| formula | functional | remark | result |
|---|---|---|---|
| Bi₄Se₃(0001) (R3̄m) contact on TiO₂(101) (I4₁/amd) | r2SCAN+rVV10 with HSE06 band edges | this method failed a lab check: a barrier's change between two metals on one substrate | electron barrier 0.233 eV; hole barrier 3.36 eV |
| SrMg(110) (Pm3̄m) contact on SrF₂(111) (Fm3̄m), lattice match 4 | r2SCAN+rVV10 with HSE06 band edges | this method failed a lab check: a barrier's change between two metals on one substrate | electron barrier 1.63 eV; hole barrier 7.44 eV |
| CrB(111) (Cmcm) contact on AlGaN₂(110) (Pmc2₁) [wurtzite (10-10)], lattice match 2 | r2SCAN+rVV10 with HSE06 band edges | this method failed a lab check: a barrier's change between two metals on one substrate | electron barrier 1.61 eV; hole barrier 2.78 eV |
| 4H-SiC covered by amorphous Si₀.₅Y₀.₅O₁.₀₇N₀.₄₆ | r2SCAN with hybrid band edges | a learned potential made the glass; this method failed a lab check: barrier for electrons | electron barrier 1.51 eV |
| Al₂O₃(011̄2) (corundum structure)–CoAl(110) interface | r2SCAN+rVV10 with HSE06 band edges | - | electron barrier 3.92 eV |
| Ni₃B(011) (Pnma) contact on C(100) (Fd3̄m), lattice match 2 | r2SCAN+rVV10 with HSE06 band edges | this method failed a lab check: a barrier's change between two metals on one substrate | electron barrier 4.45 eV; hole barrier 0.850 eV |
| Zn/Ge(100) Schottky contact | r2SCAN with HSE06 band edges | - | electron barrier 0.654 eV; hole barrier -0.00169 eV |
| Zr₃AlN(010) (Cmcm) contact on 4H SiC(101̄0) | r2SCAN+rVV10 with HSE06 band edges | this method failed a lab check: a barrier's change between two metals on one substrate | electron barrier 1.72 eV; hole barrier 1.42 eV |
| I41/amd MoB(001) on I4/mmm SnF4(001), fit 2 | r2SCAN+rVV10 with HSE06 band edges | this method failed a lab check: a barrier's change between two metals on one substrate | electron barrier 0.0772 eV; hole barrier 5.47 eV |
| P63/mmc Co(0001) on Fm-3m Na2Te(111) | r2SCAN+rVV10 with HSE06 band edges | this method failed a lab check: a barrier's change between two metals on one substrate | electron barrier -0.105 eV; hole barrier 2.83 eV |
| TaNi₃(100) (Pmmn) contact on GeSe(100) (Pnma) | r2SCAN+rVV10 with HSE06 band edges | this method failed a lab check: a barrier's change between two metals on one substrate | electron barrier 0.441 eV; hole barrier 0.891 eV |
| Re(0001) on CaWO4(001) (scheelite structure) | r2SCAN+rVV10 with HSE06 band edges | - | electron barrier 1.42 eV |
| Al(111)/MoTe₂ monolayer contact | r2SCAN+rVV10 with HSE06 band edges | this method failed a lab check: a barrier's change between two contacts, against spectra | electron barrier 0.448 eV; hole barrier 0.928 eV |
| YZn(111) (Pm3̄m) contact on SrS(100) (Fm3̄m) | r2SCAN+rVV10 with HSE06 band edges | this method failed a lab check: a barrier's change between two metals on one substrate | electron barrier 0.267 eV; hole barrier 3.15 eV |
| FeRh(110) (Pm3̄m) contact on ZnTe(110) (F4̄3m) | r2SCAN+rVV10 with HSE06 band edges | this method failed a lab check: a barrier's change between two metals on one substrate | electron barrier 0.981 eV; hole barrier 1.05 eV |
| Bi on CdSe(10-10) | r2SCAN with HSE06 band edges | this method failed a lab check: a barrier's change between two contacts on one III–V crystal; this method failed a lab check: a barrier's change between two nitrides or other such compounds on Si or Ge | electron barrier 0.195 eV; hole barrier 1.22 eV |